compound & space group & method & remark & magnetic moment [μ_B/atom] \\
\hline
Ca2LaGeN & P4/mmm, no. 123 & DFT-r2SCAN & - & 0.0 \\
YHfSn & I4/mmm, no. 139 & DFT-PBEsol & - & 0.0 \\
Sr3AgMg8(PO4)8 & P-1, no. 2 & PBE0 & the magnetic order is undecided & 0.0 \\
Dy2Se3 & Pnma & HSE06+D3 & 4f moments left out & 0.0 \\
K2BeSe2 & Ibam, no. 72 & DFT-r2SCAN & - & 0.0 \\
LaCu3 & P63/mmc, no. 194 & DFT-r2SCAN & - & 0.0 \\
PrAuIn & P-62m, no. 189 & DFT-r2SCAN & 4f moments left out & 0.0 \\
ordered Sc1.5Ga0.5N & P63/mmc, no. 194 & r2SCAN+rVV10 & - & 0.0 \\
AlSbO4 & Cmmm, no. 65 & r2SCAN+rVV10 & - & 0.0 \\
AgAlSnS4 & P4322, no. 95 & r2SCANh & - & 0.0 \\
YZrF7 & P21, no. 4 & DFT-r2SCAN & - & 0.0 \\
HfTaSe4 & C2/m, no. 12 & rev-vdW-DF2 & - & 0.0 \\
spinel MgSc2Te4 & - & r2SCAN+rVV10 & - & 0.0 \\
Cu4In & I4/m, no. 87 & DFT-r2SCAN & - & 0.0 \\
Na3As-type Na3P & - & r2SCAN+rVV10 & - & 0.0 \\
TmZr2Pd9 & P4/mmm & DFT-r2SCAN & 4f moments left out & 0.0 \\
Mg2Al2O5 & Ima2, no. 46 & r2SCAN+rVV10 & - & 0.0 \\
Ca2SbH & P4/nmm & DFT-r2SCAN & - & 0.0 \\
ordered CdTe0.5S0.5 & R3m, no. 160 & r2SCAN+rVV10 & - & 0.0 \\
La3Co2B2N3 & I4/mmm, no. 139 & DFT-r2SCAN & - & 0.0 \\
YZr2In & Cmcm, no. 63 & DFT-r2SCAN & - & 0.0 \\
Mn2Ni5Ge & Pbam, no. 55 & DFT-r2SCAN & - & 1.3 \\
Sc5AsS4 & C2/m, no. 12 & DFT-r2SCAN & - & 0.0 \\
PbY2Te4 & C2/m & r2SCAN+rVV10 & - & 0.0 \\